At the transition-state theory on ωB97M-V//r²SCAN+rVV10 level, the reaction Ru(chd)(CO)3 → Ru(chd)(CO)2* + CO (Ru(chd)(CO)3 = tricarbonyl(1,3-cyclohexadiene)ruthenium) at a full inhibitor layer of acetic acid (bound by AcOH + OH* → C2H3O2* + H2O; 3.4 per nm²), less one molecule per cell, on OH-terminated amorphous SiO₂ (4.1 OH nm⁻²) (supercell area 1.45 nm², p_gas = 10 Pa) (remark: not checked against measurements; one patch of a glass that a learned potential made; the slab has a lower form; with estimated vibrations) shows a log10 of the net rate per site in s⁻¹, ignoring competing reactions (150 °C) of -8.4, a log10 of the net rate per site in s⁻¹, ignoring competing reactions (250 °C) of -6.8 and a log10 of the net rate per site in s⁻¹, ignoring competing reactions (350 °C) of -5.6.